Calculated properties

Compound; Space group; Case; Functional; Remark; Net magnetic moment [μB/atom]
Heusler FeCo2In; Fm-3m; -; r2SCAN; -; 1.38
MgMnRhPt; -; slab model of the (110) surface, ~9 Å thick, outermost Mg replaced by Cd; HSE06; -; 1.24
TiRh2Fe; C2/m; -; r2SCAN; doubtful: it relaxed to a cell whose proportions differ from the given one's by over 8%; 0.93
CrCo3 (100); I4/mmm; 3.5 Å thin film; PBEsol; -; 2.07
ZrTiAg; -; (101) film, about 10 Å thick, with Au for the outermost Ag; BEEF-vdW; -; 0.14
NaMgCuF6 (11-20); P312; 10.3 Å thin film; PBEsol; -; 0.11
K2AuCoO4; Amm2; (010) surface, 4.4 Å film; PBEsol; -; 0.25
Mg4Co (001); C2/c; 15.6 Å thin film; r2SCAN; -; 0.22
Ir2Co; -; (110) film, about 9 Å thick ({100} on the underlying cubic axes), with Ni for the outermost Co; PBEsol; -; 0.20
Co4PdNi (110); Amm2; 4.3 Å thin film; PBEsol; -; 1.37
FeNi3B2; Fmm2; -; r2SCAN+rVV10; -; 0.48
LaFe2Si (11-20); R-3m; 4.0 Å thin film; r2SCAN+rVV10; -; 1.25
TiCo2Al; -; slab model of the (100) surface, around 9 Å in thickness, indices relative to the ordered structure's axes, outermost Al exchanged for Ni; vdW-DF-C09; doubtful: the cells may be in different spin or electronic states, so their differences needn't come from the stated change; 0.17
BaSr2FeO5; Immm; (010) surface, 5.8 Å film; HSE06; -; 0.44
V3Mn2Fe (110); P4/mmm; 8.0 Å thin film; r2SCAN; doubtful; 0.27
CaIr2O6 (10-11); P-31m; 13.2 Å thin film; r2SCAN; doubtful; 0.22
LiLa2ReO6; P21/c; -; HSE06; -; 0.20
Zr3MoV2Si3; Amm2; -; rSCAN; -; 0.44
CrMo3Fe2; Amm2; -; SCAN+rVV10; doubtful; 0.66
gadolinium aluminate perovskite (100); Pnma; 8.0 Å thin film; PBEsol; -; 1.40
ZrFeNiPd3; R3m; -; PBEsol; -; 0.56
Ru2IrRhCo; C2/c; -; mBEEF; -; 0.35
Rb2NaMnH6; P-3m1; -; HISS; -; 0.20
NaCl-type neptunium monosulfide (001); -; 8.1 Å thin film; PBEsol; -; 2.05